{"formula": "tetragonal BiYLa", "sg": "P4/nmm", "case": "neutral La monovacancy (VLa), simulation box of 24 atoms", "xc": "HSE06", "density of states within about 0.4 eV of the Fermi level [states/eV per atom]": 0.705}
{"formula": "NbWCr2", "sg": "P4/mmm", "case": "neutral Nb vacancy, 32-atom cell", "xc": "PBEsol", "density of states within about 0.4 eV of the Fermi level [states/eV per atom]": 0.861}
{"formula": "La2Ag3Cu2", "sg": "C2/m", "xc": "N12", "density of states within about 0.4 eV of the Fermi level [states/eV per atom]": 0.703}
{"formula": "hexagonal Rh3Y2Si", "sg": "P63/mmc", "xc": "r²SCAN", "density of states within about 0.4 eV of the Fermi level [states/eV per atom]": 0.494}